Relaxed structures from a DFT study of Mg on Al's site at the Al core of the 90° Shockley partial in AlAs (F-43m)

They can include metastable forms and reference structures, such as a clean host or a free molecule. Learned potentials proposed many of the starting structures, and made any amorphous part.

The defect in the dipole's cell (Al287As288Mg, charge -1), relaxed in r2SCAN:
576
Lattice="19.6482 -19.728 0.0167 22.0094 19.728 -0.0284 0 0 16.0645" pbc="T T T"
Al 22.729 -16.024 0.011
As 15.681 -13.559 0.011
Al 18.009 -12.733 0.011
As 10.994 -10.256 0.025
As 17.981 -10.271 0.008
Al 20.303 -9.449 0.005
As 20.346 -6.987 0.006
As 27.23 -7 0.001
Al 22.663 -6.159 0.002
Al 29.539 -6.219 0.022
Al 8.591 -6.089 0.024
Al 15.722 -6.146 0.001
As 36.274 -3.801 -0.007
As 8.437 -3.669 0.032
As 22.802 -3.694 -0.001
As 29.607 -3.749 0.018
Al 3.808 -2.864 0.012
Al 18.217 -2.876 0
Al 1.098 0.415 0.013
Al 7.904 0.451 0.028
As 35.472 2.833 0.011
As 21.196 2.873 -0.006
Al 16.677 3.743 -0.004
Al 23.522 3.714 -0.007
Al 37.799 3.709 -0.014
As 30.654 6.124 0.041
As 16.752 6.189 0.005
As 23.633 6.171 0
Al 19.046 6.995 0
Al 25.961 6.989 0.006
Al 32.991 6.987 0.006
As 12.153 9.419 -0.012
As 19.065 9.449 0.007
As 25.995 9.448 0.002
Al 14.455 10.21 0.028
Al 21.364 10.28 -0.002
Al 28.321 10.279 0.014
As 21.321 12.74 -0.006
As 28.291 12.733 -0.002
Al 16.718 13.478 -0.002
Al 23.629 13.568 -0.009
As 23.503 16.027 -0.022
Al 18.881 16.827 -0.022
As 3.428 -0.415 0.069
Al 30.636 3.644 0.101
As 14.429 12.659 0.074
Al 31.922 -3.021 0.231
Al 13.954 0.583 0.243
As 32.475 -0.612 0.744
Al 11.602 0.6 1.317
As 34.777 -0.618 1.752
As 12.361 -3.628 1.94
As 28.854 -0.471 1.943
Al 24.375 0.431 1.934
As 10.968 2.939 1.917
As 16.974 -16.845 2.014
Al 19.29 -16.016 2.018
As 19.174 -13.559 2.016
As 26.058 -13.512 1.992
Al 14.482 -12.758 2.021
Al 21.486 -12.737 2.013
As 14.48 -10.281 2.016
As 21.453 -10.277 2.011
As 28.336 -10.276 1.995
Al 30.651 -9.529 2.008
Al 9.834 -9.376 2.036
Al 16.816 -9.447 2.019
Al 23.758 -9.446 2.01
As 30.643 -7.092 2.015
As 16.864 -6.98 2.023
As 23.792 -6.989 2.008
As 9.856 -6.889 2.019
Al 19.199 -6.16 2.016
Al 26.1 -6.184 2.005
Al 12.232 -6.064 1.985
As 4.999 -3.667 2.043
As 19.345 -3.697 2.019
As 26.202 -3.72 2
Al 35.149 -3.05 2.018
Al 14.731 -2.854 2.02
Al 21.678 -2.86 2.003
Al 28.506 -2.932 2.017
Al 7.333 -2.802 2.045
As 22.028 -0.408 1.986
Al 17.534 0.397 2.031
Al 39.317 0.431 1.97
As 4.218 2.87 1.999
As 17.765 2.861 2.005
As 24.697 2.881 1.992
Al 34.198 3.594 2.022
Al 20.064 3.699 2.007
Al 27.061 3.688 2.003
Al 6.477 3.768 1.966
Al 13.233 3.785 1.965
As 34.15 6.088 2.004
As 13.295 6.225 2.001
As 20.176 6.16 2.009
As 27.143 6.155 2.01
Al 8.712 7.009 1.954
Al 15.601 6.98 2.012
Al 22.483 6.998 2.009
As 15.611 9.426 2.031
As 22.519 9.46 2.009
As 29.52 9.456 2.023
Al 17.905 10.247 2.015
Al 24.837 10.291 2.009
As 17.865 12.702 2.017
As 24.806 12.754 2.003
Al 20.155 13.544 2.003
Al 27.13 13.599 2.004
As 20.032 16.003 1.989
Al 22.32 16.847 1.985
As 21.982 19.302 1.986
Al 32.933 -6.313 2.123
As 15.266 -0.44 2.061
Al 4.64 0.42 2.055
Al 29.489 6.974 2.052
As 7.007 -0.341 2.167
As 31.765 2.787 2.156
As 32.891 -3.875 2.266
Al 31.082 0.417 2.477
As 11.784 -0.393 3.651
Al 11.246 -2.781 3.927
As 38.11 -0.427 3.919
Al 27.706 0.421 3.899
Al 35.736 0.418 3.889
Al 9.864 3.781 3.942
As 20.438 -16.853 4.024
Al 22.741 -16.026 4.027
As 15.679 -13.568 4.024
As 22.628 -13.568 4.021
Al 18.007 -12.741 4.022
Al 24.925 -12.738 4.016
As 10.994 -10.27 4.036
As 17.984 -10.28 4.021
As 24.884 -10.286 4.016
Al 20.305 -9.456 4.019
Al 27.188 -9.496 4.007
Al 13.328 -9.414 4.028
As 27.187 -7.054 4.014
As 20.35 -6.995 4.017
As 13.36 -6.941 4.017
Al 29.502 -6.342 4.023
Al 22.663 -6.16 4.014
Al 15.712 -6.13 4.036
Al 8.696 -5.992 4.028
As 29.495 -3.92 4.007
As 36.28 -3.777 4.049
As 22.797 -3.7 4.01
As 8.723 -3.481 4.028
Al 3.777 -2.874 4.034
Al 18.212 -2.858 4.034
Al 25.111 -2.876 4.004
As 3.432 -0.421 4.018
As 25.407 -0.419 3.976
Al 1.118 0.42 4
Al 14.077 0.379 4.026
Al 20.92 0.421 4.026
As 28.215 2.844 4.033
As 14.322 2.855 3.96
As 21.211 2.876 4.011
As 35.45 2.86 4.01
As 7.56 3.015 3.991
Al 16.617 3.677 4.004
Al 23.537 3.713 4.004
Al 37.795 3.7 3.987
As 16.719 6.14 4.019
As 9.853 6.23 3.957
As 23.65 6.177 4.011
Al 12.153 7.006 4.004
Al 19.02 6.966 4.015
Al 25.979 7.008 4.015
Al 32.992 6.971 4.02
As 12.148 9.446 4.015
As 19.051 9.424 4.019
As 26.025 9.479 4.013
Al 14.462 10.199 4.046
Al 21.352 10.266 4.016
Al 28.358 10.332 4.021
As 21.312 12.726 4.011
As 28.366 12.816 4.007
Al 16.719 13.492 4.033
Al 23.619 13.557 4.008
As 23.482 16.014 4.001
Al 18.877 16.847 3.987
As 15.85 -3.666 4.061
As 18.583 -0.412 4.078
As 30.649 6.115 4.084
As 14.446 12.637 4.091
Al 30.622 3.635 4.151
Al 31.704 -3.045 4.268
Al 8.034 0.608 4.255
As 31.192 -0.625 4.802
Al 10.361 0.589 5.365
As 28.88 -0.617 5.78
As 34.804 -0.483 5.928
Al 39.297 0.418 5.937
As 10.973 2.928 5.928
As 16.955 -16.856 6.025
Al 19.278 -16.028 6.031
As 19.165 -13.569 6.032
As 26.06 -13.525 6.035
Al 14.518 -12.728 6.036
Al 21.48 -12.746 6.03
As 14.502 -10.265 6.029
As 21.446 -10.286 6.028
As 28.336 -10.277 6.016
Al 23.75 -9.456 6.021
Al 30.646 -9.511 6.042
Al 9.836 -9.39 6.043
Al 16.834 -9.444 6.031
As 16.884 -6.986 6.028
As 23.779 -7.002 6.024
As 9.847 -6.902 6.039
Al 19.215 -6.162 6.027
Al 26.087 -6.213 6.023
Al 12.202 -6.06 6.027
As 26.165 -3.76 6.02
As 5.009 -3.696 6.026
As 19.366 -3.705 6.028
As 12.26 -3.573 6.041
Al 28.471 -3.038 6.004
Al 21.693 -2.864 6.024
Al 35.123 -2.948 6.038
Al 7.334 -2.81 6.021
As 22.045 -0.415 6.027
Al 24.359 0.444 6.004
As 4.215 2.873 6.023
As 17.743 2.861 6.018
As 24.682 2.892 6.019
Al 13.261 3.713 5.976
Al 20.056 3.691 6.015
Al 27.033 3.712 6.019
Al 6.49 3.751 6.026
As 13.287 6.17 5.999
As 20.172 6.154 6.022
As 27.135 6.174 6.029
As 34.197 6.164 6.028
Al 8.714 7.003 5.977
Al 15.589 6.961 6.029
Al 22.483 6.99 6.019
As 22.519 9.452 6.022
As 29.514 9.472 6.037
Al 17.905 10.231 6.028
Al 24.837 10.281 6.021
As 17.874 12.683 6.029
As 24.803 12.742 6.014
Al 20.156 13.549 6.017
Al 27.126 13.577 6.01
As 20.03 16.013 6
Al 22.32 16.854 6.005
As 21.996 19.313 5.975
As 30.641 -7.069 6.052
Al 32.941 -6.306 6.11
Al 14.675 -2.801 6.067
As 6.747 -0.411 6.099
Al 4.475 0.409 6.061
Al 17.372 0.411 6.069
Al 34.274 3.702 6.053
Al 29.477 6.996 6.067
As 15.606 9.411 6.052
As 32.907 -3.864 6.197
As 14.988 -0.351 6.18
As 31.942 2.837 6.175
Al 32.593 0.458 6.49
As 10.222 -0.404 7.676
Al 10.847 -2.784 7.941
Al 27.946 0.426 7.915
Al 35.958 0.398 7.889
Al 9.881 3.758 7.944
As 20.43 -16.856 8.04
Al 22.733 -16.026 8.042
As 15.684 -13.566 8.044
As 22.631 -13.563 8.037
Al 18.01 -12.738 8.043
Al 24.92 -12.7 8.027
As 17.986 -10.277 8.041
As 24.896 -10.249 8.029
Al 20.307 -9.453 8.038
Al 27.207 -9.456 8.022
Al 13.332 -9.426 8.036
As 13.377 -6.955 8.014
As 20.353 -6.991 8.038
As 27.23 -6.999 8.032
Al 22.668 -6.159 8.034
Al 15.727 -6.15 8.034
As 36.271 -3.802 8.026
As 15.867 -3.694 8.03
As 22.812 -3.695 8.031
As 29.607 -3.75 8.05
Al 3.82 -2.863 8.045
Al 18.224 -2.872 8.033
Al 25.128 -2.862 8.023
As 18.585 -0.427 8.024
As 25.567 -0.414 7.952
As 38.257 -0.437 7.975
Al 1.098 0.414 8.045
Al 20.9 0.423 8.013
As 35.47 2.832 8.043
As 7.623 2.877 8.008
As 21.198 2.876 8.027
As 28.246 2.866 8.006
As 14.399 3.007 8.013
Al 16.682 3.748 8.029
Al 23.525 3.717 8.026
Al 37.8 3.703 8.019
As 9.85 6.206 7.978
As 16.752 6.193 8.038
As 23.637 6.175 8.032
Al 12.157 6.972 8.008
Al 19.047 6.998 8.033
Al 25.966 6.996 8.039
Al 32.992 6.983 8.039
As 12.152 9.415 8.02
As 19.066 9.451 8.039
As 26.003 9.458 8.035
Al 21.366 10.282 8.03
Al 28.332 10.29 8.047
As 21.324 12.742 8.026
As 28.304 12.753 8.03
Al 16.717 13.476 8.031
Al 23.633 13.569 8.023
As 23.512 16.028 8.011
Al 18.876 16.826 8.011
As 10.993 -10.259 8.058
Al 29.539 -6.22 8.054
Al 8.621 -6.116 8.054
As 8.521 -3.661 8.055
As 3.432 -0.417 8.102
Al 7.929 0.397 8.066
Al 30.636 3.644 8.133
As 30.654 6.125 8.073
Al 14.454 10.208 8.06
As 14.427 12.657 8.106
Al 31.921 -3.021 8.263
Al 13.971 0.604 8.283
As 32.474 -0.612 8.776
Al 11.647 0.594 9.403
As 34.776 -0.618 9.785
As 12.269 -3.571 9.884
As 10.964 2.929 9.947
As 16.974 -16.847 10.046
Al 19.29 -16.017 10.049
As 19.174 -13.561 10.049
As 26.06 -13.521 10.017
Al 21.487 -12.738 10.045
As 14.485 -10.289 10.044
As 21.455 -10.278 10.043
As 28.334 -10.273 10.025
Al 16.82 -9.452 10.048
Al 30.651 -9.53 10.04
Al 23.759 -9.446 10.041
As 30.643 -7.093 10.047
As 23.794 -6.989 10.041
Al 19.205 -6.162 10.045
Al 26.102 -6.184 10.038
Al 12.205 -6.055 9.991
As 19.357 -3.7 10.043
As 26.205 -3.72 10.034
Al 21.687 -2.859 10.032
Al 28.508 -2.932 10.05
Al 14.714 -2.823 10.02
As 28.854 -0.471 9.975
As 22.031 -0.407 10.017
Al 24.377 0.432 9.966
Al 39.316 0.429 10.001
As 4.222 2.869 10.029
As 17.768 2.865 10.038
As 24.698 2.882 10.024
Al 20.067 3.702 10.04
Al 27.062 3.689 10.035
Al 6.486 3.757 9.991
Al 13.231 3.784 10.003
As 34.15 6.087 10.038
As 13.292 6.224 10.036
As 20.179 6.163 10.041
As 27.144 6.157 10.043
Al 8.709 7.013 9.982
Al 15.6 6.979 10.046
Al 22.486 7.001 10.041
As 22.523 9.463 10.04
Al 17.905 10.247 10.047
Al 24.841 10.295 10.042
As 17.865 12.702 10.049
As 24.813 12.758 10.035
Al 20.155 13.544 10.035
Al 27.138 13.601 10.043
As 20.031 16.003 10.019
Al 22.319 16.847 10.014
As 21.98 19.301 10.015
Al 14.484 -12.765 10.051
Al 9.835 -9.385 10.072
As 16.871 -6.985 10.05
As 9.848 -6.896 10.063
As 5.034 -3.664 10.063
Al 35.147 -3.051 10.051
Al 7.371 -2.791 10.11
As 15.27 -0.424 10.097
Al 4.643 0.421 10.086
Al 17.544 0.402 10.065
Al 34.197 3.593 10.055
Al 29.489 6.975 10.085
As 15.61 9.425 10.064
As 29.519 9.458 10.057
Al 32.933 -6.314 10.156
As 7.021 -0.34 10.209
As 31.765 2.787 10.188
As 32.89 -3.875 10.299
Al 31.082 0.417 10.51
As 11.778 -0.381 11.724
Al 27.706 0.421 11.931
Al 35.736 0.419 11.921
Al 24.925 -12.738 12.041
As 24.884 -10.286 12.045
Al 27.188 -9.495 12.039
Al 13.327 -9.408 12.041
As 27.187 -7.054 12.047
As 20.351 -6.995 12.05
As 13.356 -6.933 12.016
Al 22.663 -6.161 12.046
As 29.495 -3.92 12.041
As 15.851 -3.664 12.049
As 22.797 -3.701 12.042
Al 18.213 -2.858 12.044
Al 25.111 -2.876 12.037
Al 11.247 -2.774 11.976
As 3.431 -0.42 12.043
As 25.407 -0.419 12.008
As 38.11 -0.426 11.952
Al 1.117 0.421 12.028
As 14.323 2.857 11.996
As 21.212 2.876 12.043
As 35.45 2.86 12.043
As 7.554 3.025 12.026
Al 16.617 3.678 12.038
Al 23.538 3.714 12.036
Al 37.795 3.7 12.02
Al 9.856 3.794 11.968
As 9.85 6.241 11.983
As 23.651 6.178 12.044
Al 12.152 7.009 12.038
Al 19.021 6.967 12.047
Al 25.979 7.009 12.048
As 12.148 9.449 12.048
As 26.026 9.479 12.047
Al 21.353 10.267 12.048
As 21.313 12.727 12.042
As 28.367 12.817 12.047
Al 23.62 13.558 12.04
As 23.486 16.015 12.023
Al 18.877 16.847 12.018
As 20.437 -16.853 12.055
Al 22.741 -16.025 12.056
As 15.679 -13.568 12.056
As 22.628 -13.567 12.052
Al 18.008 -12.741 12.055
As 10.995 -10.268 12.073
As 17.985 -10.28 12.054
Al 20.306 -9.456 12.051
Al 29.502 -6.342 12.055
Al 15.71 -6.127 12.054
Al 8.697 -5.988 12.082
As 36.28 -3.777 12.081
As 8.726 -3.478 12.092
Al 3.782 -2.873 12.056
As 18.589 -0.412 12.109
Al 14.081 0.379 12.074
Al 20.923 0.421 12.058
As 28.215 2.844 12.065
As 16.72 6.14 12.052
As 30.65 6.116 12.116
Al 32.993 6.973 12.054
As 19.052 9.425 12.05
Al 14.462 10.2 12.079
Al 28.359 10.333 12.059
As 14.446 12.638 12.123
Al 16.72 13.493 12.065
Al 30.623 3.636 12.183
Al 31.704 -3.045 12.302
Al 8.041 0.622 12.303
As 31.192 -0.625 12.834
Al 10.35 0.631 13.439
As 28.879 -0.617 13.812
As 10.974 2.971 13.95
As 28.337 -10.274 14.048
Al 12.223 -6.046 14.037
As 4.986 -3.695 14.05
As 12.34 -3.603 13.996
Al 28.47 -3.038 14.037
As 34.805 -0.482 13.961
Al 24.358 0.443 14.036
Al 39.299 0.419 13.969
As 17.744 2.858 14.05
Al 13.265 3.725 14.01
Al 20.055 3.689 14.047
As 13.291 6.18 14.032
Al 8.714 7.006 14.009
As 24.798 12.739 14.046
Al 20.157 13.55 14.048
Al 27.121 13.579 14.049
As 20.032 16.014 14.03
Al 22.323 16.855 14.032
As 21.998 19.314 14.005
As 16.955 -16.855 14.058
Al 19.278 -16.026 14.063
As 19.165 -13.567 14.065
As 26.056 -13.51 14.064
Al 14.517 -12.72 14.065
Al 21.48 -12.745 14.062
As 14.497 -10.255 14.053
As 21.445 -10.285 14.061
Al 23.75 -9.457 14.052
Al 30.647 -9.508 14.075
Al 9.835 -9.376 14.08
Al 16.83 -9.439 14.06
As 30.641 -7.067 14.085
As 16.877 -6.98 14.054
As 23.777 -7.002 14.057
As 9.855 -6.888 14.085
Al 32.942 -6.304 14.143
Al 19.208 -6.16 14.056
Al 26.086 -6.214 14.056
As 26.163 -3.76 14.054
As 19.355 -3.703 14.052
Al 21.686 -2.865 14.053
Al 35.125 -2.947 14.071
Al 7.308 -2.81 14.091
Al 14.69 -2.826 14.065
As 6.733 -0.402 14.128
As 22.044 -0.416 14.059
Al 4.469 0.412 14.089
Al 17.373 0.407 14.102
As 4.207 2.877 14.054
As 24.682 2.891 14.052
Al 27.033 3.712 14.051
Al 34.274 3.704 14.085
Al 6.476 3.769 14.055
As 20.171 6.153 14.054
As 27.135 6.173 14.062
As 34.198 6.166 14.06
Al 15.592 6.966 14.062
Al 22.481 6.988 14.051
Al 29.478 6.997 14.099
As 15.609 9.415 14.084
As 22.516 9.45 14.053
As 29.516 9.472 14.071
Al 17.906 10.233 14.06
Al 24.834 10.279 14.054
As 17.875 12.685 14.061
As 32.909 -3.862 14.23
As 15 -0.368 14.212
As 31.943 2.838 14.207
Al 32.594 0.459 14.522
As 10.138 -0.337 15.696
Al 27.944 0.425 15.948
Al 35.96 0.4 15.921
As 13.376 -6.955 16.043
Mg 10.881 -2.789 15.996
As 25.565 -0.415 15.985
As 38.26 -0.437 16.008
Al 20.898 0.421 16.046
As 7.601 2.918 16.041
As 28.245 2.865 16.038
As 14.397 2.992 16.043
Al 9.875 3.761 15.978
As 9.85 6.211 16.012
Al 12.157 6.976 16.041
As 20.428 -16.856 16.073
As 22.63 -13.561 16.071
Al 24.919 -12.697 16.062
As 24.896 -10.246 16.063
Al 27.208 -9.457 16.056
Al 13.332 -9.418 16.066
As 15.869 -3.693 16.061
Al 25.121 -2.862 16.056
As 18.585 -0.431 16.058
